[LAK] anti-CdI2-type silver oxide, (0001) biaxial strain, ε = +3%: DOS near EF (about ±0.2 eV) = 0.543 states/eV per atom, average electron speed at the Fermi level = 3.260 10⁵ m/s, strain energy per atom = 4.032 meV/atom, average in-plane normal stress (+ tensile, − compressive) = 1.129 GPa
[r²SCAN+rVV10] rhombohedral GST124 (R-3m), under uniaxial strain of +2% in the [1-100] direction (remark: doubtful): DOS near EF (about ±0.2 eV) = 0.329 states/eV per atom
[DFT-PBEsol] rhombohedral Ga₄NPSb₂ (R3m): DOS near EF (about ±0.2 eV) = 0.176 states/eV per atom
[DFT-PBE] orthorhombic Sb₂GaPAs₂ (Imm2): DOS near EF (about ±0.2 eV) = 0.264 states/eV per atom
[rev-vdW-DF2] rhombohedral SnBiSbSe₄ (R3m): DOS near EF (about ±0.2 eV) = 0.318 states/eV per atom
[rev-vdW-DF2] orthorhombic InSn (Cmme): DOS near EF (about ±0.2 eV) = 0.490 states/eV per atom, average electron speed at the Fermi level = 10.12 10⁵ m/s
[MS2] trigonal tungsten dioxide (P3₂21), at 9 GPa: DOS near EF (about ±0.2 eV) = 0.267 states/eV per atom
[PBE+SOC] orthorhombic TiW₃ (Ama2): DOS near EF (about ±0.2 eV) = 0.879 states/eV per atom
[optB88-vdW] tetragonal WPt (P4/mmm): DOS near EF (about ±0.2 eV) = 0.733 states/eV per atom, average electron speed at the Fermi level = 4.560 10⁵ m/s
[rev-vdW-DF2] rhombohedral Ta₃WC₄ (R-3m): DOS near EF (about ±0.2 eV) = 0.338 states/eV per atom
[DFT (LDA)] monoclinic Ni₄SiPd₃ (Pm), spin polarisation off: DOS near EF (about ±0.2 eV) = 1.296 states/eV per atom
[WC] rhombohedral Ca₂P (R-3m), (0001) biaxial strain, ε = -0.5%: DOS near EF (about ±0.2 eV) = 0.608 states/eV per atom, average electron speed at the Fermi level = 2.962 10⁵ m/s